Calculated properties

formula & symmetry & method & result \\
\hline
CuCoF$_4$ & I4/mcm & r2SCAN+U & Cu–F nearest-neighbor distance 1.91 Å; Co–F nearest-neighbor distance 2.17 Å \\
YbIn$_2$Se$_4$ & Cccm & r2SCAN+rVV10 & 44 component of the elastic stiffness tensor in Voigt notation 9.8 GPa; 55 component of the elastic stiffness tensor in Voigt notation 18.1 GPa; 66 component of the elastic stiffness tensor in Voigt notation 14.8 GPa \\
TlAgZrSeS$_2$ & P2$_1$/m & r²SCAN & b-axis hole effective mass 0.36 m_e; hole effective mass m$_h$* at 2° to the [101] axis 1.4 m_e; hole effective mass m$_h$* at 6° to the [10−1] axis 31 m_e \\
Rb$_2$KScBr$_6$ & P2$_1$/c & HSE06 & theoretical direct gap E$_g$^dir 4.89 eV; theoretical electronic band gap E$_g$ with SOC included 4.75 eV \\